According to r²SCAN, monoclinic tungsten rhenium carbide W5Re2C7 (space group #5) has a cell volume per atom of 10.3 Å3/atom.

At the r²SCAN level, Pr2CuGe6H3 (space group C2/m) shows a cell volume per atom of 18.4 Å3/atom.

According to HSE06, cubic platinum molybdenum oxide PtMo2O8 (space group #198) has a cell volume per atom of 15.9 Å3/atom.

At the r²SCAN level, rhombohedral titanium niobium oxide Ti3NbO6 (space group #146) shows a cell volume per atom of 10.7 Å3/atom.

At the r²SCAN level, NbOs (space group P4/mmm) shows a cell volume per atom of 16.0 Å3/atom.

According to r²SCAN, trigonal radium indium protactinium oxide Ra2InPaO6 (space group #164) has a cell volume per atom of 17.1 Å3/atom.

At the HSE06 level, triclinic Bi16Ge2Si10O49 (space group #1) shows a cell volume per atom of 14.5 Å3/atom.

At the r²SCAN+rVV10 level, tetragonal cesium magnesium antimonide CsMgSb (space group #129) shows a cell volume per atom of 35.7 Å3/atom.